First-principles data

HSE06 gives TiAlS3 in Pnma a net magnetic moment of 0.20 μB per atom.
HLE17 gives NiGaF5 in Immm a net magnetic moment of 0.29 μB per atom.
r²SCAN predicts that Ag2NiGeSe4 in I-4 (spins alternating (001) planes) has a net magnetic moment of 0.00 μB per atom.
PBEsol gives Ni7Ga in I4/mmm a net magnetic moment of 0.32 μB per atom.